Simulation summary

Task: estimate the PBEsol + Boltzmann transport with a constant mean free path result for BiSnK₂ (Pbcm) (r2SCAN structure, axes c < a < b) (remark: not checked against measurements; without dispersion, so weakly bound layers or chains may lie too far apart).
Answer: transverse orbital magnetoresistance Δρ/ρ (averaged over three axes, with field times mean free path at 100 T nm) 2.4 %, transverse orbital magnetoresistance Δρ/ρ (averaged over three axes, with field times mean free path at 1000 T nm) 69 %, longitudinal orbital magnetoresistance Δρ/ρ (averaged over three axes, with field times mean free path at 100 T nm) 0.66 % and longitudinal orbital magnetoresistance Δρ/ρ (averaged over three axes, with field times mean free path at 1000 T nm) 5.4 %

Task: estimate the r²SCAN with spin–orbit coupling + Boltzmann transport with a constant mean free path result for SnNi₂Hf₂ (P4₂/mnm) (r2SCAN structure) (remark: not checked against measurements).
Answer: transverse orbital magnetoresistance Δρ/ρ (averaged over three axes, with field times mean free path at 100 T nm) 2.6 %, transverse orbital magnetoresistance Δρ/ρ (averaged over three axes, with field times mean free path at 1000 T nm) 66 %, longitudinal orbital magnetoresistance Δρ/ρ (averaged over three axes, with field times mean free path at 100 T nm) 0.82 % and longitudinal orbital magnetoresistance Δρ/ρ (averaged over three axes, with field times mean free path at 1000 T nm) 15 %

Task: estimate the HSE06 + Boltzmann transport with a constant mean free path result for NiZrSi (Pnma) (r2SCAN structure, axes b < a < c) (remark: not checked against measurements).
Answer: transverse orbital magnetoresistance Δρ/ρ (averaged over three axes, with field times mean free path at 100 T nm) 3.6 %, transverse orbital magnetoresistance Δρ/ρ (averaged over three axes, with field times mean free path at 1000 T nm) 140 %, longitudinal orbital magnetoresistance Δρ/ρ (averaged over three axes, with field times mean free path at 100 T nm) 1.2 % and longitudinal orbital magnetoresistance Δρ/ρ (averaged over three axes, with field times mean free path at 1000 T nm) 14 %

Q: What does r²SCAN with spin–orbit coupling + Boltzmann transport with a constant mean free path give for Rh₃LaSi₂ (P6/mmm) (r2SCAN structure) (remark: not checked against measurements)?
A: The transverse orbital magnetoresistance Δρ/ρ (averaged over three axes, with field times mean free path at 100 T nm) is 1.3 %, the transverse orbital magnetoresistance Δρ/ρ (averaged over three axes, with field times mean free path at 1000 T nm) is 26 %, the longitudinal orbital magnetoresistance Δρ/ρ (averaged over three axes, with field times mean free path at 100 T nm) is 0.60 % and the longitudinal orbital magnetoresistance Δρ/ρ (averaged over three axes, with field times mean free path at 1000 T nm) is 12 %.

Q: What does HSE06 + Boltzmann transport with a constant mean free path give for Mg3Ir (P63/mmc) (r2SCAN structure) (remark: not checked against measurements)?
A: The transverse orbital magnetoresistance Δρ/ρ (averaged over three axes, with field times mean free path at 100 T nm) is 1.2 %, the transverse orbital magnetoresistance Δρ/ρ (averaged over three axes, with field times mean free path at 1000 T nm) is 30 %, the longitudinal orbital magnetoresistance Δρ/ρ (averaged over three axes, with field times mean free path at 100 T nm) is 0.71 % and the longitudinal orbital magnetoresistance Δρ/ρ (averaged over three axes, with field times mean free path at 1000 T nm) is 14 %.

Q: What does HSE06 + Boltzmann transport with a constant mean free path give for D019 ZrNi3 (P63/mmc) (r2SCAN structure) (remark: not checked against measurements)?
A: The transverse orbital magnetoresistance Δρ/ρ (averaged over three axes, with field times mean free path at 100 T nm) is 1.5 %, the transverse orbital magnetoresistance Δρ/ρ (averaged over three axes, with field times mean free path at 1000 T nm) is 47 %, the longitudinal orbital magnetoresistance Δρ/ρ (averaged over three axes, with field times mean free path at 100 T nm) is 0.55 % and the longitudinal orbital magnetoresistance Δρ/ρ (averaged over three axes, with field times mean free path at 1000 T nm) is 11 %.

Q: What does PBEsol + Boltzmann transport with a constant mean free path give for ZnZr₅Sb₃ (P6₃/mcm) (r2SCAN structure) (remark: not checked against measurements)?
A: The transverse orbital magnetoresistance Δρ/ρ (averaged over three axes, with field times mean free path at 100 T nm) is 4.1 %, the transverse orbital magnetoresistance Δρ/ρ (averaged over three axes, with field times mean free path at 1000 T nm) is 67 %, the longitudinal orbital magnetoresistance Δρ/ρ (averaged over three axes, with field times mean free path at 100 T nm) is 1.9 % and the longitudinal orbital magnetoresistance Δρ/ρ (averaged over three axes, with field times mean free path at 1000 T nm) is 21 %.

Q: What does r²SCAN + Boltzmann transport with a constant mean free path give for BaPt2 (Fd-3m) (r2SCAN structure) (remark: not checked against measurements)?
A: The transverse orbital magnetoresistance Δρ/ρ (averaged over three axes, with field times mean free path at 100 T nm) is 1.5 %, the transverse orbital magnetoresistance Δρ/ρ (averaged over three axes, with field times mean free path at 1000 T nm) is 80 %, the longitudinal orbital magnetoresistance Δρ/ρ (averaged over three axes, with field times mean free path at 100 T nm) is 0.59 % and the longitudinal orbital magnetoresistance Δρ/ρ (averaged over three axes, with field times mean free path at 1000 T nm) is 20 %.

Task: estimate the LAK + Boltzmann transport with a constant mean free path result for SrAg (Pnma) (r2SCAN structure, axes b < c < a) (remark: not checked against measurements).
Answer: transverse orbital magnetoresistance Δρ/ρ (averaged over three axes, with field times mean free path at 100 T nm) 3.1 %, transverse orbital magnetoresistance Δρ/ρ (averaged over three axes, with field times mean free path at 1000 T nm) 58 %, longitudinal orbital magnetoresistance Δρ/ρ (averaged over three axes, with field times mean free path at 100 T nm) 1.2 % and longitudinal orbital magnetoresistance Δρ/ρ (averaged over three axes, with field times mean free path at 1000 T nm) 21 %

Q: What does r²SCAN with spin–orbit coupling + Boltzmann transport with a constant mean free path give for Zn₅Y (P6/mmm) (r2SCAN structure) (remark: not checked against measurements)?
A: The transverse orbital magnetoresistance Δρ/ρ (averaged over three axes, with field times mean free path at 100 T nm) is 2.3 %, the transverse orbital magnetoresistance Δρ/ρ (averaged over three axes, with field times mean free path at 1000 T nm) is 48 %, the longitudinal orbital magnetoresistance Δρ/ρ (averaged over three axes, with field times mean free path at 100 T nm) is 1.1 % and the longitudinal orbital magnetoresistance Δρ/ρ (averaged over three axes, with field times mean free path at 1000 T nm) is 19 %.

Q: What does r²SCAN with spin–orbit coupling + Boltzmann transport with a constant mean free path give for ThCr2Si2-type Pd₂SrSb₂ (r2SCAN structure) (remark: not checked against measurements)?
A: The transverse orbital magnetoresistance Δρ/ρ (averaged over three axes, with field times mean free path at 100 T nm) is 0.66 %, the transverse orbital magnetoresistance Δρ/ρ (averaged over three axes, with field times mean free path at 1000 T nm) is 23 %, the longitudinal orbital magnetoresistance Δρ/ρ (averaged over three axes, with field times mean free path at 100 T nm) is 0.20 % and the longitudinal orbital magnetoresistance Δρ/ρ (averaged over three axes, with field times mean free path at 1000 T nm) is 8.0 %.

Q: What does PBEsol + Boltzmann transport with a constant mean free path give for Lu₇Te (Cmcm) (r2SCAN structure, axes a < b < c) (remark: not checked against measurements; a lower, magnetic state may exist)?
A: The transverse orbital magnetoresistance Δρ/ρ (averaged over three axes, with field times mean free path at 100 T nm) is 2.1 %, the transverse orbital magnetoresistance Δρ/ρ (averaged over three axes, with field times mean free path at 1000 T nm) is 57 %, the longitudinal orbital magnetoresistance Δρ/ρ (averaged over three axes, with field times mean free path at 100 T nm) is 0.76 % and the longitudinal orbital magnetoresistance Δρ/ρ (averaged over three axes, with field times mean free path at 1000 T nm) is 11 %.

Task: estimate the PBEsol + Boltzmann transport with a constant mean free path result for Zr₃O (R32) (r2SCAN structure) (remark: not checked against measurements).
Answer: transverse orbital magnetoresistance Δρ/ρ (averaged over three axes, with field times mean free path at 100 T nm) 3.8 %, transverse orbital magnetoresistance Δρ/ρ (averaged over three axes, with field times mean free path at 1000 T nm) 88 %, longitudinal orbital magnetoresistance Δρ/ρ (averaged over three axes, with field times mean free path at 100 T nm) 1.5 % and longitudinal orbital magnetoresistance Δρ/ρ (averaged over three axes, with field times mean free path at 1000 T nm) 23 %

Q: What does HSE06 + Boltzmann transport with a constant mean free path give for La7Ni16 (I-42m) (r2SCAN structure) (remark: not checked against measurements)?
A: The transverse orbital magnetoresistance Δρ/ρ (averaged over three axes, with field times mean free path at 100 T nm) is 3.3 %, the transverse orbital magnetoresistance Δρ/ρ (averaged over three axes, with field times mean free path at 1000 T nm) is 82 %, the longitudinal orbital magnetoresistance Δρ/ρ (averaged over three axes, with field times mean free path at 100 T nm) is 1.6 % and the longitudinal orbital magnetoresistance Δρ/ρ (averaged over three axes, with field times mean free path at 1000 T nm) is 25 %.

Task: estimate the HSE06 + Boltzmann transport with a constant mean free path result for CoVB₃ (Cmcm) (r2SCAN structure, axes c < a < b) (remark: not checked against measurements).
Answer: transverse orbital magnetoresistance Δρ/ρ (averaged over three axes, with field times mean free path at 100 T nm) 0.81 %, transverse orbital magnetoresistance Δρ/ρ (averaged over three axes, with field times mean free path at 1000 T nm) 29 %, longitudinal orbital magnetoresistance Δρ/ρ (averaged over three axes, with field times mean free path at 100 T nm) 0.37 % and longitudinal orbital magnetoresistance Δρ/ρ (averaged over three axes, with field times mean free path at 1000 T nm) 11 %

Task: estimate the HSE06 + Boltzmann transport with a constant mean free path result for SnNiY (Pnma) (r2SCAN structure, axes b < a < c) (remark: not checked against measurements).
Answer: transverse orbital magnetoresistance Δρ/ρ (averaged over three axes, with field times mean free path at 100 T nm) 2.1 %, transverse orbital magnetoresistance Δρ/ρ (averaged over three axes, with field times mean free path at 1000 T nm) 45 %, longitudinal orbital magnetoresistance Δρ/ρ (averaged over three axes, with field times mean free path at 100 T nm) 1.3 % and longitudinal orbital magnetoresistance Δρ/ρ (averaged over three axes, with field times mean free path at 1000 T nm) 24 %

Task: estimate the r²SCAN with spin–orbit coupling + Boltzmann transport with a constant mean free path result for Rh₆SrAs₄ (P6̄m2) (r2SCAN structure) (remark: not checked against measurements).
Answer: transverse orbital magnetoresistance Δρ/ρ (averaged over three axes, with field times mean free path at 100 T nm) 1.2 %, transverse orbital magnetoresistance Δρ/ρ (averaged over three axes, with field times mean free path at 1000 T nm) 40 %, longitudinal orbital magnetoresistance Δρ/ρ (averaged over three axes, with field times mean free path at 100 T nm) 0.67 % and longitudinal orbital magnetoresistance Δρ/ρ (averaged over three axes, with field times mean free path at 1000 T nm) 15 %

Q: What does r²SCAN with spin–orbit coupling + Boltzmann transport with a constant mean free path give for Hf2Au (I4/mmm) (r2SCAN structure) (remark: not checked against measurements)?
A: The transverse orbital magnetoresistance Δρ/ρ (averaged over three axes, with field times mean free path at 100 T nm) is 0.68 %, the transverse orbital magnetoresistance Δρ/ρ (averaged over three axes, with field times mean free path at 1000 T nm) is 24 %, the longitudinal orbital magnetoresistance Δρ/ρ (averaged over three axes, with field times mean free path at 100 T nm) is 0.51 % and the longitudinal orbital magnetoresistance Δρ/ρ (averaged over three axes, with field times mean free path at 1000 T nm) is 14 %.

Q: What does r²SCAN + Boltzmann transport with a constant mean free path give for Sn₂AuLi₂ (I4₁/amd) (r2SCAN structure) (remark: not checked against measurements)?
A: The transverse orbital magnetoresistance Δρ/ρ (averaged over three axes, with field times mean free path at 100 T nm) is 2.7 %, the transverse orbital magnetoresistance Δρ/ρ (averaged over three axes, with field times mean free path at 1000 T nm) is 52 %, the longitudinal orbital magnetoresistance Δρ/ρ (averaged over three axes, with field times mean free path at 100 T nm) is 1.0 % and the longitudinal orbital magnetoresistance Δρ/ρ (averaged over three axes, with field times mean free path at 1000 T nm) is 16 %.

Q: What does PBEsol + Boltzmann transport with a constant mean free path give for AuSrSi₃ (I4mm) (r2SCAN structure) (remark: not checked against measurements)?
A: The transverse orbital magnetoresistance Δρ/ρ (averaged over three axes, with field times mean free path at 100 T nm) is 1.8 %, the transverse orbital magnetoresistance Δρ/ρ (averaged over three axes, with field times mean free path at 1000 T nm) is 26 %, the longitudinal orbital magnetoresistance Δρ/ρ (averaged over three axes, with field times mean free path at 100 T nm) is 1.0 % and the longitudinal orbital magnetoresistance Δρ/ρ (averaged over three axes, with field times mean free path at 1000 T nm) is 7.6 %.

Q: What does LAK + Boltzmann transport with a constant mean free path give for CsCl-type RhMg (Pm3̄m) (r2SCAN structure) (remark: not checked against measurements)?
A: The transverse orbital magnetoresistance Δρ/ρ (averaged over three axes, with field times mean free path at 100 T nm) is 0.35 %, the transverse orbital magnetoresistance Δρ/ρ (averaged over three axes, with field times mean free path at 1000 T nm) is 17 %, the longitudinal orbital magnetoresistance Δρ/ρ (averaged over three axes, with field times mean free path at 100 T nm) is 0.060 % and the longitudinal orbital magnetoresistance Δρ/ρ (averaged over three axes, with field times mean free path at 1000 T nm) is 2.1 %.

Q: What does HSE06 + Boltzmann transport with a constant mean free path give for InRhLi₂ (F4̄3m) (r2SCAN structure) (remark: not checked against measurements)?
A: The transverse orbital magnetoresistance Δρ/ρ (averaged over three axes, with field times mean free path at 100 T nm) is 0.65 %, the transverse orbital magnetoresistance Δρ/ρ (averaged over three axes, with field times mean free path at 1000 T nm) is 22 %, the longitudinal orbital magnetoresistance Δρ/ρ (averaged over three axes, with field times mean free path at 100 T nm) is 0.22 % and the longitudinal orbital magnetoresistance Δρ/ρ (averaged over three axes, with field times mean free path at 1000 T nm) is 5.3 %.

Task: estimate the r²SCAN with spin–orbit coupling + Boltzmann transport with a constant mean free path result for Al₅La₄Br₂ (Cmmm) (r2SCAN structure, axes c < a < b) (remark: not checked against measurements).
Answer: transverse orbital magnetoresistance Δρ/ρ (averaged over three axes, with field times mean free path at 100 T nm) 3.7 %, transverse orbital magnetoresistance Δρ/ρ (averaged over three axes, with field times mean free path at 1000 T nm) 85 %, longitudinal orbital magnetoresistance Δρ/ρ (averaged over three axes, with field times mean free path at 100 T nm) 1.8 % and longitudinal orbital magnetoresistance Δρ/ρ (averaged over three axes, with field times mean free path at 1000 T nm) 28 %

Q: What does r²SCAN with spin–orbit coupling + Boltzmann transport with a constant mean free path give for TlNa₂ (C222₁) (r2SCAN structure, axes a < c < b) (remark: not checked against measurements; its Fermi surface is small, so slight doping could change this greatly)?
A: The transverse orbital magnetoresistance Δρ/ρ (averaged over three axes, with field times mean free path at 100 T nm) is 4.7 %, the transverse orbital magnetoresistance Δρ/ρ (averaged over three axes, with field times mean free path at 1000 T nm) is 140 %, the longitudinal orbital magnetoresistance Δρ/ρ (averaged over three axes, with field times mean free path at 100 T nm) is 1.5 % and the longitudinal orbital magnetoresistance Δρ/ρ (averaged over three axes, with field times mean free path at 1000 T nm) is 18 %.